Simulation summary

At the r2SCAN level, GaN(10-10) covered by ScIr2 shows an interfacial energy σ of 0.57 J/m^2.

At the r²SCAN+rVV10 with HSE06 band edges level, a vertical HfSeS/Mo0.25W0.75Te2 heterostructure of monolayers (remark: unreliable, as it has next to no gap) shows a CBM of HfSeS relative to Mo0.25W0.75Te2 of -1.041 eV.